formula, space group, case, theory, remark, result
a Ge dangling bond (backed by two Si and one Ge) with added OH near the interface of SiO2 on relaxed Si0.5Ge0.5(001), -, 0.5 Å into the Si0.5Ge0.5 from interface 2, hybrid DFT (HSE06), one site in one model; one charge is only metastable; a lower structure may be missing; the passivant doesn't stay bonded at the defect; the defect moves or rebonds away from this site; its rebonding leaves an atom further out short of a bond; its depth differs with its charge; this method missed its lab check, thermodynamic charge-state transition energy (0/-1) from the valence band top of Si0.5Ge0.5 1.55 eV
single substitutional Nb impurity in the surface plane of Cu(111), -, -, RPBE on rescaled rev-vdW-DF2 geometries, the same calculation in rev-vdW-DF2 missed its lab check on pure metals, "E_f(Nb_Cu) with respect to solid Nb and Cu 1.57 eV; E_seg (vs. equivalent site 4.1 Å deep, negative when this site is preferred) 0.40 eV"
monoclinic HfO2, P21/c, "C on O's site next to Ta on Hf's site, charge -2, spin 1/2, on the O site with 4 Hf at a mean 2.20 Å, about C1 symmetry, nucleus: Hf with 6 O at 2.06 to 2.27 Å and 1 C at 2.19 Å, 3.42 Å from the atom with the most spin", PBEsol on HSE06 geometries, hardly checked against measurements for such a metal; the isotropic part lacks core polarization, isotropic hyperfine coupling constant of ¹⁷⁷Hf 7.26 MHz; dipolar ¹⁷⁷Hf hyperfine coupling constant T (A∥ = a_iso + 2T) -1.07 MHz
Ge–Ge bond scission in the Ge model cluster Ge(GeH3)(OH)2–GeH3 by F⁻(aq), -, "6 further explicit waters, etchant at 1 mol/L, associative path", ωB97M-V/SMD//B3LYP-D4, this method missed its lab check; the change with temperature is unreliable; ωB97M-V's barriers for Ge and SiGe are far above those from measured etch rates, "Gibbs energy of activation at 80 °C taken as the largest increase from the reactants or any preceding minimum 116.5 kJ/mol; log₁₀(k_TST/s⁻¹) per bond (80 °C, [etchant] = 1 M) -4.4"
bare GaSb(110) surface, -, "neutral Ge atom on Ga's site, 1.58 nm² cell", r2SCAN+rVV10, -, "average Ge-host bond distance d_avg (surface atomic layer) 2.66 angstrom; mean Ge–host bond distance with Ge in the 2nd atomic layer 2.71 angstrom; average bond length between Ge in the third atomic layer and its host neighbors 2.70 angstrom; d̄_Ge-host, fourth atomic layer 2.71 angstrom; mean distance from germanium in the sixth atomic layer to its bonded host neighbours 2.72 angstrom"
adsorbed MoBr4 on Si-terminated Mo3Si(110) carrying 7.4 pre-adsorbed Br per nm², -, 1.35 nm² cell, RPBE//rev-vdW-DF2, the same calculation in rev-vdW-DF2 missed its lab check on clean surfaces, chemisorption or physisorption energy (negative if bound) 0.26 eV
gas-phase proton-transfer reaction HfI4 + CH3CH2OH → Hf(CH3CH2O)I3 + HI, -, -, transition-state theory with Eckart tunneling on ωB97M-V//ωB97X-D3(BJ), this method missed its lab check on rates, log10 of the per-collision reaction probability at 100 °C in the high-pressure limit -4.3; log10 of the per-collision reaction probability at 200 °C in the high-pressure limit -4.5; log10 of the per-collision reaction probability at 300 °C in the high-pressure limit -4.5; log10 of the per-collision reaction probability at 400 °C in the high-pressure limit -4.5
wurtzite AlN with 12.5% Ga and 12.5% Gd on the cation sublattice, -, "stress-free, one quasi-random Al36Ga6Gd6N48 cell, lowest unconstrained path found for polarization reversal in 48 formula units", DFT (r2SCAN), not checked against measurements, polarization switching barrier 64.1 meV per formula unit
the aqueous cleavage of the Si-Cl bond of Si(SiH3)3-Cl (a cluster model of silicon after a halogen's etch) by HF2⁻, -, "2 further explicit waters, etchant at 1 mol/L, associative path", LC-ωPBE-D3(BJ)/SMD//B3LYP-D4, "this method missed its lab check; rough, as its top isn't a saddle", "Gibbs energy of activation at 25 °C taken as the largest increase from the reactants or any preceding minimum 24.2 kJ/mol; log₁₀(k_TST/s⁻¹) per bond (25 °C, [etchant] = 1 M) 8.5"
2H-molybdenum disulfide, "P6_3/mmc, No. 194", "vacant Mo site adjacent to a Cl substitutional on S (Va_Mo–Cl_S), 2H polytype, at the measured lattice, charge -3, atom: S with 2 Mo at 2.35 to 2.36 Å, 2.5 Å from the defect", r2SCAN ΔSCF, "such values missed their lab check, which had only other elements", "S 2p core-level shift relative to the perfect crystal -2.41 eV; initial-state component of the sulfur 2p XPS chemical shift, referenced to the defect-free host -2.15 eV; final-state contribution to the S 2p core-level shift relative to the perfect crystal -0.26 eV"
the reaction SiHCl3* → SiHCl2* + Cl* on Si-terminated IrSi(011) (axes b < a < c) precovered with 5.1 F per nm², -, 1.57 nm² cell, r2SCAN+rVV10//rev-vdW-DF2, the same calculation in rev-vdW-DF2 missed its lab check on clean surfaces' barriers; the saddle has no imaginary mode on a rigid slab; the saddle is mainly another motion than the bond's breaking, "Ea from the adsorbed reactant 1.03 eV; Ea,rev (from separately adsorbed products) 1.74 eV; energy of the activated complex relative to the reactant in the gas phase 0.44 eV"
anatase TiO2, I41/amd, "Mn on Ti's site, charge 0, spin 3/2, about D2d symmetry, nucleus: Mn with 6 O at 1.89 to 1.90 Å, part of the defect and with the most spin", hybrid DFT (HSE06), "transition-metal guests' couplings missed their lab check; the orbital term is left out, and may be large", manganese-55 hyperfine tensor eigenvalue closest to zero -129 MHz; intermediate-magnitude principal value of the ⁵⁵Mn hyperfine tensor -130 MHz; ⁵⁵Mn hyperfine matrix eigenvalue with the largest absolute value -130 MHz; core-polarization contribution to the ⁵⁵Mn isotropic hyperfine constant -250 MHz
HCOOH(ad) → CHOH(ad) + O(ad) on Cp/Ru(0001) (Cp precoverage 1.9 × 10¹⁴ cm⁻²), -, 1.59 nm² cell, optB88-vdW//rev-vdW-DF2, the same calculation in rev-vdW-DF2 missed its lab check on clean surfaces' barriers, Ea from the adsorbed reactant 0.73 eV
LiNbO3-type lithium tantalate, -, Mn substitutional on Ta (Mn_Ta), DFT (r2SCAN), -, "shortest Mn–O bond length, q = -3 2.05 angstrom; magnitude of the Mn displacement from its lattice site for defect charge -3 0.01 angstrom"
trigonal Ni2Al3, "P-3m1, No. 164", "vacant Ni site adjacent to interstitial W (Va_Ni–W_i), in a hole beside the vacant site", RPBE + defect scattering theory, not checked against measurements, "Δρ0,avg/c in the dilute limit 50.8 μΩ cm per at.%"
amorphous indium-gallium oxide (1:2 In:Ga), -, "O atom (bonded to 3 Ga at 1.88 to 1.93 Å), defect-free, quenched sample 6", HSE06 on r2SCAN geometries, such values missed their lab check; a learned potential made the glass, ¹⁷O C_Q 6.36 MHz
"Ge(110), with one H on each top Ge atom, after adsorbing 0.7 O per nm²", -, "reaction 1/2 O2(g) → O(surface), 1.36 nm² cell", rev-vdW-DF2//r2SCAN+rVV10, r2SCAN+rVV10 missed its lab check on metals, mean energy change of the reaction on going from zero to this coverage -2.52 eV
tetragonal Os2Al3, "I4/mmm, No. 139", "unsupported (101) film with a thickness of 3.09 nm, made, 51 atomic layers, both faces Al-terminated and cut 0.59 Å above the next Al layer", PBEsol on rescaled r2SCAN geometries, functionals differ widely on its moments, maximum magnetic moment per atomic site 0.00 μB
the reactant complex of the gas-phase oxidative addition Rh(MeCp) + CH4 → RhH(MeCp)(CH3), -, triplet, ωB97X-D3(BJ), -, C–H separation for the bond that undergoes scission in the reaction 1.12 angstrom; bond order (Mayer) of the C–H bond broken on going from reactants to products 0.89; separation of the rhodium and carbon atoms between which the reaction forms a bond 2.43 angstrom; Mayer bond order of the Rh–C bond formed in the reaction 0.24; separation of the rhodium and hydrogen atoms between which the reaction forms a bond 2.06 angstrom; Mayer bond order of the Rh–H bond formed in the reaction 0.12
HCN on Al/Co-terminated CoAl(110) in the presence of preadsorbed iodine (2.2 × 10¹⁴ atoms/cm²), -, 0.91 nm² cell, r2SCAN+rVV10//rev-vdW-DF2, the same calculation in rev-vdW-DF2 missed its lab check on clean surfaces; the slab's lower magnetic state isn't used, chemisorption or physisorption energy (negative if bound) -2.79 eV; coverage-induced change in adsorption energy from the clean surface (positive if weaker) -0.12 eV
amorphous gallium-zinc oxide (5:1 Ga:Zn), -, "Ga atom (bonded to 4 O; 2.91 Å from the defect) at interstitial H (charge -1; as H on metal; nearest metals Zn at 1.7 Å, Ga at 1.7 Å, Zn at 2.5 Å, Ga at 2.9 Å and Ga at 3.1 Å)", DFT (r2SCAN), such values missed their lab check; a learned potential made the glass; usually not the lowest form at this charge, ⁷¹Ga C_Q -18.5 MHz; asymmetry parameter of the nuclear quadrupole interaction 0.69
YAG (YAG), "Ia-3d, No. 230", Sr substitutional on Y (Sr_Y), r2SCAN with HSE06 band edges + a polaron self-interaction correction, such peaks were too low in GaN; this method missed its lab check on levels, emission peak energy for radiative electron capture in charge state 0 3.63 eV
[Ge(C2H4O2)(OH)(H2O)]⁺(aq), -, "distorted trigonal pyramidal, singlet, ligand bound by 1 carboxyl O, protonated at carboxyl O; ligand, in any protonation state: acetate", B3LYP-D4/C-PCM with no outer waters, -, Ge–O_carboxyl bond distance 2.058 angstrom; r(Ge-OH) 1.874 angstrom; d(Ge–OH2) 2.101 angstrom
"SiO2(0001) (α-quartz, 9.7 geminal silanols/nm²)", -, "C atom (in a molecule with no bond to the surface; bonded to 3 H and C; one of 2 alike) of intact adsorbed iPrOH, coverage 0.70 per nm²", r2SCAN ΔSCF on r2SCAN+rVV10 geometries, not checked against measurements, "C 1s CLS referenced to C bonded to 3 H and C in the free iPrOH molecule, mean of 2 such atoms -0.33 eV; initial-state part of the C 1s shift (relative to C bonded to 3 H and C in gaseous iPrOH, a mean over 2 such atoms) 0.38 eV; final-state (screening) part of the C 1s shift (relative to C bonded to 3 H and C in gaseous iPrOH, a mean over 2 such atoms) -0.71 eV"